According to r2SCAN, V2CoNi5 (No. 139) (remark: doubtful) has a calculated band gap of 0.00 eV.
At the MS-B86bl level, Fe5WSi4 (No. 123) shows a calculated band gap of 0.00 eV.
At the HSE06 level, a (100) slab of ordered Ca3Ga0.5Al0.5 (No. 139) (d_slab = 10.5 Å) shows a calculated band gap of 0.00 eV.
According to HISS, BaPd2SnSb (P21/m) has a calculated band gap of 0.00 eV.
According to mTASK, a (110) slab of Sr2PdAg (No. 225) (d_slab = 10.6 Å) has a calculated band gap of 0.00 eV.
At the SCAN+rVV10 level, Ca2LaPt2 (No. 139) shows a calculated band gap of 0.00 eV.
According to HSE06, the (101) surface of Ta4CoAl (P4/mcc) (7.8 Å film) has a calculated band gap of 0.00 eV.
According to HSE06, a (11-20) slab of CaLaNi4Ge2 (No. 187) (d_slab = 10.2 Å) has a calculated band gap of 0.00 eV.
According to r2SCAN, a (010) slab of KTlCu2Cl4 (No. 23) (d_slab = 7.4 Å) (remark: doubtful: the cells may differ in a second way, such as a distortion that only some of them made, so their differences needn't come from the stated change) has a calculated band gap of 2.90 eV.
According to PBEsol+DMFT, the (100) surface of SrCaNb2O6 (I-42m) (5.6 Å film) has a calculated band gap of 0.00 eV.
At the OFR2 level, Ag2Cu4BiAsSe8 (No. 38) shows a calculated band gap of 0.00 eV.
At the HSE03 level, a (100) slab of LaHfNbN3 (No. 11) (d_slab = 16.7 Å) shows a calculated band gap of 0.00 eV.
According to HSE03+SOC, a (101) slab of IrIn2 (No. 140) (d_slab = 10.7 Å) has a calculated band gap of 0.00 eV.
At the HSE06 level, Cs2ZnSi (Cmcm) shows a calculated band gap of 1.05 eV.
According to HSEsol, a (100) slab of BaAu2InSn (No. 119) (d_slab = 4.6 Å) has a calculated band gap of 0.00 eV.
According to WC, Ba4TeI4 (C2/m) has a calculated band gap of 0.00 eV.
According to HSE06, a (11-20) slab of NbAu2Ag (No. 160) (d_slab = 4.4 Å) has a calculated band gap of 0.00 eV.
At the PBEsol level, a (010) slab of Ag2Al (No. 8) (d_slab = 7.3 Å) shows a calculated band gap of 0.00 eV.
At the PBEsol+DMFT level, ScVO3 (No. 161) shows a calculated band gap of 0.99 eV.
According to HISS, a (100) slab of MgC2 (No. 136) (d_slab = 3.9 Å) has a calculated band gap of 5.29 eV.
At the GLLB-SC level, Mg2GeSiN4 (No. 31) shows a calculated band gap of 4.61 eV.
At the HSE06 level, Cs4H3Br (No. 47) shows a calculated band gap of 3.52 eV.
At the HISS level, Al6PAs5 (No. 5) shows a calculated band gap of 2.33 eV.
According to HSE06+D3(BJ), a 2D form of TaSn2PtSe8 (No. 6) (thickness of 2 layers) has a calculated band gap of 0.00 eV.